DFT results

| Formula | Space group | Method | Result |
|---|---|---|---|
| La6NbO12 | R-3 | r2SCAN | lanthanum 5d occupation number per atom 1.1; lanthanum 5d band centre (filled states only, Fermi level at zero) -1.93 eV; lanthanum 4f occupation number per atom 0.2; lanthanum 4f band centre (filled states only, Fermi level at zero) -0.99 eV; niobium 4d occupation number per atom 2.5; niobium 4d band centre (filled states only, Fermi level at zero) -3.06 eV |
| Heusler Ni$_2$ZrSn | - | r2SCAN | nickel 3d occupation number per atom 8.9; nickel 3d band centre (filled states only, Fermi level at zero) -1.96 eV; zirconium 4d occupation number per atom 3.3; zirconium 4d band centre (filled states only, Fermi level at zero) -2.89 eV; tin 5s occupation number per atom 1.3; tin 5s band centre (filled states only, Fermi level at zero) -8.80 eV |